Computed values

According to r2SCAN+rVV10, TiVSi4 (C2/m) has a D(E) averaged from about 0.4 eV below to about 0.4 eV above E_F of 0.416 states/eV per atom.
According to GGA-PBEsol, a (010) slab of Zr2TiIr2In3 (Amm2) (19.3-Å-thick slab) has an E_vac − E_F of 3.93 eV.
At the GGA-PBEsol level, a neutral V_Ga center (site 2 of 2) in CsGaSe2 (C2) (relative to the pure elements, supercell of 32 atoms) shows a formation enthalpy of 3.73 eV.
According to GGA-PBEsol, the (10-10) surface of Sc3Ru2Ir (P-3m1) (7.8 Å film) has an E_vac − E_F of 3.80 eV.
At the HSE level, a (101) slab of Hf2Ti4In2C (I4/mmm) (14.7-Å-thick slab) shows an E_vac − E_F of 4.33 eV.
At the r²SCAN level, a (100) slab of Cs2NiCl5 (I4mm) (18.0-Å-thick slab) shows a VBM depth below vacuum of 6.70 eV.
According to SevenNet-l3i5 (machine-learned potential), an As_S center (3-fold site) in Sb2S2Se (C2/m) (sublattice concentration 1/12) (remark: doubtful: it includes the strain energy of another functional's geometry) has a substitutional energy of 0.87 eV.
At the PET-OMAD-S (machine-learned potential) level, a neutral W_Mo center in W2MoN3 (C2) (relative to the pure elements, supercell of 36 atoms) shows a formation enthalpy of 0.55 eV.
At the PET-OMat-S (machine-learned potential) level, a (110) slab of Pt4AuCu (P4/mmm) (7.8-Å-thick slab) shows a surface energy of 1.67 J m⁻².
According to GGA-PBEsol, a neutral Ga_Si center in PtGaSi (P4/nmm) (relative to the pure elements, supercell of 24 atoms) has a formation enthalpy of 0.02 eV.
At the HSE12s level, TiVRuSn (F-43m) shows a net magnetic moment μ of 0.75 μB per atom.
According to r²SCAN, W3GaAl3Ge2 (C2) has a calculated VBM–CBM gap of 0.00 eV.
According to WC, a (110) slab of RhNi3Si2 (Pmc2_1) (9.6-Å-thick slab) (remark: doubtful: it includes the strain energy of another functional's geometry) has a surface energy of 2.84 J m⁻².
At the PET-OMat-S (machine-learned potential) level, Ga substituting for Sb in YZrSb (I4/mmm) (1 in 10) shows a substitutional energy of 1.16 eV.
At the GGA-PBEsol level, ordered Sr0.25Ca0.75Mg0.25Zn0.75 (Fmmm) shows a mean atomic volume of 26.1 A^3/atom.
According to rev-vdW-DF2, a Sb_Se center (next to 3 W) in TaW3S4Se4 (Pmm2) (sublattice concentration 1/8) has a substitutional energy of 2.12 eV.